Calculations on an O atom (bonded to 2 In, 1 Ga and 1 Zn; 2.53 Å from the defect) at an O vacancy holding two H (charge 0; as two H on metals; the missing O was bonded to 2 In and 2 Ga; nearest metals Ga at 1.8 Å, In at 2.1 Å, Ga at 2.4 Å, In at 2.5 Å and In at 3.6 Å) in amorphous InGaZnO₄ quenched at 270 K/ps with r2SCAN (remark: such values missed their lab check; a learned potential made the glass) yield a ¹⁷O NMR quadrupolar coupling parameter C_Q of 4.18 MHz and an asymmetry parameter η of the electric field gradient tensor of 0.55.